DFT results

Compound	Symmetry	Case	Method	Calculated bandgap energy [eV]
(010) Sr2SbSnP surface	P21/m	film thickness 4.4 Å	HISS	1.21
(10-11) Mo2WV2 surface	R-3m	film thickness 7.2 Å	HSE06	0.00
(100) MoZr2Ge2 surface	P4/mbm	film thickness 10.2 Å	vdW-DF3-opt2	0.00
Ga5Rh2Ba	C2/m	-	HSE06	0.00